First-principles data

## trigonal Cs₂DyLuS₄ (#164)
r2SCAN+rVV10 results
splitting of the top two valence bands: 0.00 eV

## CsCl-type ScMg
r²SCAN results
DOS at EF: 1.01 per eV per atom

## tetragonal Np₂AuSb₄ (#115)
r2SCAN+rVV10 results
average Bader charge of Np: 1.46 e
average Bader charge of Au: -0.94 e
average Bader charge of Sb: -0.50 e

## NiGe2 (C2/m)
r²SCAN results
enthalpy of formation: 0.0 eV per atom

## monoclinic La₃Ru₂In₃ (#12)
r²SCAN results
real dielectric function ε1(633 nm): 0.61
Im(ε) at 633 nm: 21

## orthorhombic ZrIrP (#62)
r²SCAN results
distance between the nearest iridium and phosphorus atoms: 2.44 angstrom
distance between the nearest zirconium and phosphorus atoms: 2.70 angstrom

## tetragonal BaRu₂Ge₂B (#123)
r²SCAN results
4p-projected electron count per Ge site in the occupied bands: 2.9
EF-referenced center of mass of the occupied Ge 4p partial DOS: -3.19 eV
2p-projected electron count per B site in the occupied bands: 2.2
EF-referenced center of mass of the occupied B 2p partial DOS: -4.28 eV

## tetragonal La₂BiSbTe₂ (#115)
r2SCAN+rVV10 results
N(EF) including spin-orbit coupling: 0.11 per eV per atom

## hexagonal LaPtCu₄ (#187)
r²SCAN results
ε2^inter(3 eV): 11
ε2^inter(5 eV): 7.4

## rhombohedral K₂PbCdI₆ (#146)
r2SCAN+rVV10 results
distance between the nearest cadmium and iodine atoms: 2.96 angstrom
distance between the nearest lead and iodine atoms: 3.17 angstrom
distance between the nearest potassium and iodine atoms: 3.45 angstrom

## rhombohedral Li₃Ga₂ (#166)
r²SCAN results
compression modulus: 42 GPa

## monoclinic V₆O₁₁F (#6)
r2SCAN+U results
CBM effective mass: 1.80 mₑ

## hexagonal Sr₃InO (#194)
r2SCAN+rVV10 results
Sr 4d projected DOS at the Fermi level (states/eV per Sr atom): 0.29
In 5s projected DOS at the Fermi level (states/eV per In atom): 0.013
In 5p projected DOS at the Fermi level (states/eV per In atom): 0.96
O 2p projected DOS at the Fermi level (states/eV per O atom): 0.025

## tetragonal Ti₆CN₂ (#136)
r²SCAN results
CIELAB lightness: 74
CIELAB red-green coordinate a*: -1
b* value: 1
CIELAB chroma: 1

## LaPtTl (P-62m)
r²SCAN results
Drude plasma frequency: 3.12 eV
rms Fermi velocity ⟨v_F²⟩^(1/2): 3.61 ×10⁵ m/s
bulk resistivity × electron mean free path: 20.6 ×10⁻¹⁶ Ω m²
plasma frequency along the direction where it is lowest: 2.80 eV
max. plasma freq.: 3.68 eV
ρ0λ along the best axis: 14.7 ×10⁻¹⁶ Ω m²

## rhombohedral Ti₂PtC (#166)
r²SCAN results
ε2^inter(3 eV): 16
ε2^inter(5 eV): 13

## orthorhombic LuSn₂ (#63)
r²SCAN results
mean atomic volume: 25 Å³ per atom

## cubic K₄SrPu₃O₁₂ (#229)
r²SCAN results
enthalpy of formation: -2.6 eV per atom

## tetragonal ScPd₇P₂ (#139)
r²SCAN results
ε2^inter(0.5 eV): 28
ε2^inter(0.75 eV): 18
ε2^inter(1 eV): 14
ε2^inter(1.25 eV): 24
ε2^inter(1.5 eV): 25
ε2^inter(2 eV): 27

## monoclinic Ga₃ZrCl₇ (#8)
HSE results
calculated band gap: 3.1 eV

## orthorhombic ZrPtGa₂ (#63)
r²SCAN results
C11: 250 GPa
C12: 109 GPa
C13: 135 GPa
C22: 277 GPa
C23: 93.6 GPa
C33: 207 GPa

## monoclinic SrCa₅O₆ (#12)
r²SCAN results
electron effective mass for density of states calculations: 1.1 mₑ
300 K effective density of conduction-band states NC: 3.1e+19 cm^-3
CB1–CB2 separation: 0.97 eV
effective mass of holes: 1.4 mₑ
effective hole mass for density of states calculations: 3.4 mₑ
valence band effective density of states Nv at 300 K: 1.6e+20 cm^-3

## orthorhombic TlMnCl₃ (#62)
r2SCAN+U shifted to the HSE06 gap results
n(0): 1.95
electronic contribution to the dielectric constant: 3.81
real refractive index (589 nm): 2.00
zero-frequency electronic birefringence Δn(0): 0.006
birefringence at 589 nm: 0.007
νd: 29
observed: TlMnCl3 (G0, cubic perovskite, Pm-3m): refractive index = 1.9527 (at 546.1 nm, 337 K)

## Cs2ReO2S2 (C2/c)
r2SCAN+rVV10 results
b-axis hole effective mass: 7.3 mₑ
effective mass of holes at 6° to the c-axis: 10 mₑ
hole mass 6° off the bc-plane normal: 35 mₑ